Calculated properties

Sr₂LaScO₅ in #6 was studied in DFT-r2SCAN, where its density equals 5.14 g/cm^3, its energy relative to competing phases equals 60 meV atom⁻¹ and its atomisation energy per atom equals 6.25 eV per atom. LiBaLaTeO6 in R3 was studied in r2SCAN+rVV10, where its density equals 6.54 g/cm^3, its energy relative to competing phases equals 0 meV atom⁻¹ and its atomisation energy per atom equals 5.35 eV per atom. Si₃O₄N₂H₂ in #122 was studied in r2SCAN+rVV10, where its density equals 2.30 g/cm^3, its energy relative to competing phases equals 37 meV atom⁻¹ and its atomisation energy per atom equals 5.65 eV per atom. Ag₅HgIn₂ in #38 was studied in r2SCAN+rVV10, where its density equals 10.80 g/cm^3, its energy relative to competing phases equals 19 meV atom⁻¹, its atomisation energy per atom equals 2.77 eV per atom and its total DOS at the Fermi energy equals 0.27 per eV per atom. Pd₄SnH₂ in #5 was studied in DFT-r2SCAN, where its density equals 10.55 g/cm^3, its energy relative to competing phases equals 23 meV atom⁻¹, its atomisation energy per atom equals 3.77 eV per atom and its total DOS at the Fermi energy equals 0.17 per eV per atom. Hf₃Ti₂Co₂Pd₁₃ in #12 was studied in DFT-r2SCAN, where its density equals 11.75 g/cm^3, its energy relative to competing phases equals 62 meV atom⁻¹, its atomisation energy per atom equals 5.23 eV per atom and its total DOS at the Fermi energy equals 0.37 per eV per atom. Within DFT-r2SCAN, LiVMo₂N₄ in #58 is found to have a density of 6.81 g/cm^3, an energy relative to competing phases of -17 meV atom⁻¹ and an atomisation energy per atom of 5.53 eV per atom. Within r2SCAN+rVV10, CoSiTe₄ in #10 is found to have a density of 6.62 g/cm^3, an energy relative to competing phases of 221 meV atom⁻¹, an atomisation energy per atom of 3.25 eV per atom and a total DOS at the Fermi energy of 0.31 per eV per atom. GeWN₃ in #194 (non-spin-polarized) was studied in DFT-r2SCAN, where its density equals 9.10 g/cm^3 and its atomisation energy per atom equals 5.59 eV per atom. Within DFT-r2SCAN, KBa₅Hf₄RuTcO₁₈ in #10 is found to have a density of 7.68 g/cm^3, an energy relative to competing phases of 5 meV atom⁻¹ and an atomisation energy per atom of 6.42 eV per atom. Cu₅Cr₂TiO₈ in #12 was studied in r2SCAN+U, where its density equals 5.47 g/cm^3 and its energy relative to competing phases equals 47 meV atom⁻¹. Within r2SCAN+rVV10, Ca₂PbTe₃ in #71 is found to have a density of 5.64 g/cm^3, an energy relative to competing phases of 15 meV atom⁻¹ and an atomisation energy per atom of 3.94 eV per atom. Sr2YPbN in P4/mmm was studied in r2SCAN+rVV10, where its density equals 6.22 g/cm^3, its energy relative to competing phases equals 252 meV atom⁻¹, its atomisation energy per atom equals 4.22 eV per atom and its total DOS at the Fermi energy equals 0.09 per eV per atom. BiCuInSe4 in P-3m1 was studied in r2SCAN+rVV10, where its density equals 6.25 g/cm^3, its energy relative to competing phases equals 66 meV atom⁻¹, its atomisation energy per atom equals 3.27 eV per atom and its total DOS at the Fermi energy equals 0.21 per eV per atom. SrW5Si3 in Cmmm was studied in DFT-r2SCAN, where its density equals 10.42 g/cm^3, its energy relative to competing phases equals 244 meV atom⁻¹, its atomisation energy per atom equals 6.17 eV per atom and its total DOS at the Fermi energy equals 0.64 per eV per atom. Within r2SCAN+U, MnInO₂(BO₃) in #52 is found to have a density of 5.38 g/cm^3 and an energy relative to competing phases of 56 meV atom⁻¹. Within r2SCAN+rVV10, Ag₁₅Ga₁₀P₁₃ in #143 (non-spin-polarized) is found to have a density of 6.30 g/cm^3, an atomisation energy per atom of 3.49 eV per atom and a total DOS at the Fermi energy of 0.137 per eV per atom. TlCd₅O(OH)₆F₅ in #6 was studied in r2SCAN+rVV10, where its density equals 5.97 g/cm^3, its energy relative to competing phases equals 26 meV atom⁻¹ and its atomisation energy per atom equals 3.54 eV per atom. FeNi₃ in #194 was studied in DFT-r2SCAN, where its density equals 8.88 g/cm^3, its energy relative to competing phases equals 9 meV atom⁻¹, its atomisation energy per atom equals 4.78 eV per atom and its total DOS at the Fermi energy equals 0.54 per eV per atom. HgZnSeI2 in Cm was studied in DFT-r2SCAN, where its density equals 5.92 g/cm^3, its energy relative to competing phases equals 62 meV atom⁻¹ and its atomisation energy per atom equals 1.89 eV per atom. Within r2SCAN+rVV10, PtOF₂ in #14 is found to have a density of 9.05 g/cm^3, an energy relative to competing phases of 5 meV atom⁻¹ and an atomisation energy per atom of 3.84 eV per atom. SrZr₂NbN₅ in #194 was studied in DFT-r2SCAN, where its density equals 5.90 g/cm^3, its energy relative to competing phases equals 121 meV atom⁻¹, its atomisation energy per atom equals 6.25 eV per atom and its total DOS at the Fermi energy equals 0.15 per eV per atom. Cu₁₅CoFe₂Sc₁₈O₃₉ in #189 was studied in r2SCAN+U, where its density equals 4.54 g/cm^3 and its energy relative to competing phases equals 24 meV atom⁻¹. Within DFT-r2SCAN, HfV₆Rh in #6 is found to have a density of 8.36 g/cm^3, an energy relative to competing phases of 104 meV atom⁻¹, an atomisation energy per atom of 5.12 eV per atom and a total DOS at the Fermi energy of 0.86 per eV per atom.